Calculated properties

Compound & Symmetry & Method & Debye temperature (elastic) [K] \\
\hline
Mg3Zn3Se4Te2 & P3m1 & PBEsol & 224.8 \\